Computed values

| formula | system | functional | remark | result |
|---|---|---|---|---|
| Si(NHSiH$_3$)$_2$(NH$_2$)-NHSiH$_3$ + H$_3$O⁺ acid hydrolysis reaction in water (Si–N cleavage, silicon nitride cluster model) | with 3 extra explicit water molecules and 1 M etchant, via an associative route | LC-ωPBE-D3(BJ)/SMD//B3LYP-D4 | this method missed its lab check | G$_{rel}$ of the reactant complex (RC) at 25 °C, with the infinitely separated reactants set to zero -14.4 kJ/mol; free energy of intermediate 1 (adduct) at 25 °C with respect to the separated reactants -2.5 kJ/mol; ΔG(IM2) relative to isolated reactants (adduct, T = 25 °C) 16.2 kJ/mol; relative Gibbs energy of the third transition state (hydrogen transfer, 25 °C, separated reactants = 0) 13.4 kJ/mol; Gibbs free energy of the third intermediate (adduct) relative to the separated reactants at 25 °C -26.4 kJ/mol; ΔG(isolated reactants → Si–N cleavage TS4) at 25 °C -15.5 kJ/mol |
| aqueous cleavage of the Si-F bond of Si(OSiH3)(OH)2-F (a cluster model of fluorinated SiO2) by OH⁻ | with 3 extra explicit water molecules and 1 M etchant, via an associative route | ωB97M-V/SMD//B3LYP-D4 | this method missed its lab check | G$_{rel}$ of the reactant complex (RC) at 25 °C, with the infinitely separated reactants set to zero -24.8 kJ/mol; free energy of TS1 with respect to the isolated reactants at 25 °C (Si–O formation with 2 H transfers) 25.3 kJ/mol; Gibbs free energy change for forming the intermediate adduct from the separated reactants at 25 °C -27.9 kJ/mol; Gibbs free energy of TS2 (Si–F bond cleavage) relative to the separated reactants at 25 °C -19.9 kJ/mol; relative Gibbs energy of the post-reaction complex (25 °C, separated reactants as zero) -40.4 kJ/mol |
| Ge-Ge bond-breaking attack of HF$_2$⁻(aq) on the GeH(GeH$_3$)(OH)-GeH$_3$ cluster model of germanium | 3 extra explicit H2O, [etchant] = 1 M, direct route, no adduct | r²SCAN-D4/SMD//B3LYP-D4 | this method missed its lab check | G$_{rel}$ of the reactant complex (RC) at 25 °C, with the infinitely separated reactants set to zero 16.3 kJ/mol; TS1 Gibbs energy minus the sum of the isolated reactant Gibbs energies (Ge-F formation, Ge-Ge scission, T = 25 °C) 111.8 kJ/mol; G$_{rel}$ of the intermediate after bond scission and attachment of a new group to the center (25 °C, reference: separated reactants) 108.5 kJ/mol; ΔG‡ of TS2 (2 H transfers) measured from the separated reactants at 25 °C 109.9 kJ/mol; relative Gibbs energy of the post-reaction complex (25 °C, separated reactants as zero) 3.8 kJ/mol |
| attack of H$_3$PO$_4$(aq) that breaks the Si–N bond of Si(NH$_2$)$_2$F-NHSiH$_3$ (a cluster representing silicon nitride) | with 2 extra explicit water molecules and 1 M etchant, via an associative route | ωB97M-V/SMD//B3LYP-D4 | this method missed its lab check | G$_{rel}$ of the reactant complex (RC) at 25 °C, with the infinitely separated reactants set to zero 4.3 kJ/mol; activation free energy from the separated reactants to the first transition state (Si–O bond formation) at 25 °C 5.9 kJ/mol; free energy of intermediate 1 (adduct) at 25 °C with respect to the separated reactants -42.3 kJ/mol; ΔG‡ of TS2 (2 H transfers) measured from the separated reactants at 25 °C -27.5 kJ/mol; ΔG(IM2) relative to isolated reactants (adduct, T = 25 °C) -61.2 kJ/mol; G$_{rel}$ of the 3rd TS (Si-O bond-forming step, T = 25 °C, zero at separated reactants) -42.8 kJ/mol |
| silicon wet-etch step in which aqueous HF breaks the Si-O bond of the model cluster Si(SiH$_3$)$_3$-OH | with 3 extra explicit water molecules and 1 M etchant, via an associative route | ωB97M-V/C-PCM//B3LYP-D4 | this method missed its lab check | G$_{rel}$ of the reactant complex (RC) at 25 °C, with the infinitely separated reactants set to zero 21.3 kJ/mol; free energy of TS1 with respect to the isolated reactants at 25 °C (Si–F formation with 2 H transfers) 79.8 kJ/mol; Gibbs free energy change for forming the intermediate adduct from the separated reactants at 25 °C 74.1 kJ/mol; relative Gibbs energy of the post-reaction complex (25 °C, separated reactants as zero) 9.2 kJ/mol |
| the aqueous cleavage of the Si-O bond of Si(OH)3-OSiH3 (a cluster model of SiO2) by water | 4 further explicit waters, in pure water, associative path | LC-ωPBE-D3(BJ)/SMD//B3LYP-D4 | this method missed its lab check | G$_{rel}$ of the reactant complex (RC) at 25 °C, with the infinitely separated reactants set to zero 17.0 kJ/mol; free energy of TS1 with respect to the isolated reactants at 25 °C (Si–O formation with 2 H transfers) 83.2 kJ/mol; free energy of intermediate 1 (adduct) at 25 °C with respect to the separated reactants 81.7 kJ/mol; ΔG(IM2) relative to isolated reactants (adduct, T = 25 °C) 77.1 kJ/mol; relative Gibbs energy of the post-reaction complex (25 °C, separated reactants as zero) 29.9 kJ/mol |
| the aqueous cleavage of the Si-H bond of Si(OSiH3)3-H (a cluster model of silicon's native oxide) by acid hydrolysis with H3O⁺ | 3 further explicit waters, etchant at 1 mol/L, associative path | r²SCAN-D4/SMD//B3LYP-D4 | this method missed its lab check; probably too high, as the hydronium must stay beside the bond | G$_{rel}$ of the reactant complex (RC) at 25 °C, with the infinitely separated reactants set to zero 38.4 kJ/mol; activation free energy from the separated reactants to the first transition state (Si–O bond formation) at 25 °C 97.9 kJ/mol; Gibbs free energy change for forming the intermediate adduct from the separated reactants at 25 °C 93.7 kJ/mol; G(TS2) − G(separated reactants) for Si–H cleavage with 2 H transfers at 25 °C 119.1 kJ/mol; relative Gibbs energy of the post-reaction complex (25 °C, separated reactants as zero) -43.8 kJ/mol |
| the aqueous cleavage of the Si-O bond of Si(OH)3-OSi(OH)3 (a cluster model of SiO2) by H2F3⁻ | 3 further explicit waters, etchant at 1 mol/L, associative path | PBE0-D3(BJ)/SMD//B3LYP-D4 | this method missed its lab check | G$_{rel}$ of the reactant complex (RC) at 25 °C, with the infinitely separated reactants set to zero -8.4 kJ/mol; activation free energy from the separated reactants to the first transition state (Si–F bond formation) at 25 °C 32.9 kJ/mol; Gibbs free energy change for forming the intermediate adduct from the separated reactants at 25 °C 17.9 kJ/mol; G$_{rel}$ of transition state 2 (H transfer and Si–O bond rupture, 25 °C, zero at the isolated reactants) 33.2 kJ/mol; relative Gibbs energy of the post-reaction complex (25 °C, separated reactants as zero) -18.9 kJ/mol |